{"compound": "Th5Pb4", "space_group": "P63/mcm", "system": "Bi substituting for Pb (8-fold site), 1 in 16", "method": "r2SCAN", "ΔE_sub [eV]": -0.54}
{"compound": "monoclinic In₄GaAl₃N₈", "space_group": "Pm, monoclinic", "system": "neutral point defect V(In) (site 3 of 4), calculated in a cell of 32 atoms", "method": "r²SCAN+rVV10", "net spin magnetisation per cell [μB]": 3, "largest atomic spin magnetic moment [μB]": 0.631}
{"compound": "monoclinic HfSeTe", "space_group": "Cm, monoclinic", "system": "2D sheet, 2L", "method": "r²SCAN+D3(BJ)", "ionization potential [eV]": 4.92}
{"compound": "Pt2Sn5", "system": "(10-11) film, about 8 Å thick, with Ga for the outermost Sn", "method": "PBEsol", "electronic DOS in a window of about ±0.2 eV centered on the Fermi energy [states/eV per atom]": 0.530}
{"compound": "rhombohedral PtAgBi₂O₆", "space_group": "R3, rhombohedral", "system": "neutral point defect Bᵢ, calculated in a cell of 30 atoms", "method": "optB86b-vdW", "electronic DOS in a window of about ±0.4 eV centered on the Fermi energy [states/eV per atom]": 0.043}
{"compound": "SrCaCu2As2", "space_group": "P-3m1", "system": "neutral Cu-on-As antisite, 24-atom cell", "method": "HSE06", "computed energy separation between the highest filled and lowest empty states [eV]": 0.000}
{"compound": "trigonal CaScPt₂Ga₂", "space_group": "P-3m1, trigonal", "system": "point defect Nb(Sc), site fraction 1/6", "method": "r2SCAN", "unit cell dimension a [Å]": 4.377, "lattice parameter c [Å]": 6.944, "mean distance between the dopant and its 12 nearest neighbours [Å]": 2.884, "relative change in volume per atom [%]": -0.432}
{"compound": "tetragonal MgZn₂Te₃", "space_group": "I-4m2, tetragonal", "method": "evGW0@r²SCAN", "computed width of the largest electronic gap close to EF [eV]": 2.812, "computed energy separation between the highest filled and lowest empty states [eV]": 2.812}
{"compound": "monoclinic SnPt₂S₂Se₄", "space_group": "C2/m, monoclinic", "system": "2D sheet, 1 monolayer", "method": "r²SCAN+D3(BJ)", "ionization potential [eV]": 6.19}
{"compound": "tetragonal CsCuF₃ (101)", "space_group": "P4/mbm, tetragonal", "system": "slab thickness = 6.7 Å", "method": "r2SCAN", "largest atomic spin magnetic moment [μB]": 0.769}
{"compound": "orthorhombic TlSbO₄ (010)", "space_group": "Cmmm, orthorhombic", "system": "slab thickness = 10.8 Å", "method": "MS2", "ionization potential [eV]": 7.46}
{"compound": "orthorhombic calcium silicon nitride", "space_group": "Pna2₁, orthorhombic", "system": "point defect P(N) (site 1 of 2), site fraction 1/16", "method": "r2SCAN", "ΔE_sub [eV]": 2.44}
{"compound": "cubic FeRh₂In", "space_group": "Fm-3m, cubic", "system": "point defect Cu(Rh), site fraction 1/16", "method": "r2SCAN", "electronic DOS in a window of about ±0.4 eV centered on the Fermi energy [states/eV per atom]": 0.727, "degree of spin polarisation around EF [%]": -51.57, "net spin magnetisation per cell [μB]": 36.87, "largest atomic spin magnetic moment [μB]": 3.512}
{"compound": "tetragonal LaTi₂Rh₂ (100)", "space_group": "I4/mmm, tetragonal", "system": "slab thickness = 8.5 Å", "method": "AM05", "computed energy band gap [eV]": 0.00}
{"compound": "trigonal Cr₃WMo₂C₆", "space_group": "P3m1, trigonal", "system": "neutral point defect V(Mo) (site 1 of 2), calculated in a cell of 48 atoms", "method": "r2SCAN", "mean outward relaxation of the nearest neighbours around the defect [Å]": 0.068, "maximum host-atom displacement Δr_max [Å]": 0.123}
{"compound": "tetragonal Mg₄AgIn₅ (110)", "space_group": "P4/mmm, tetragonal", "system": "slab thickness = 9.1 Å", "method": "r2SCAN", "remark": "doubtful", "electronic DOS in a window of about ±0.2 eV centered on the Fermi energy [states/eV per atom]": 0.477}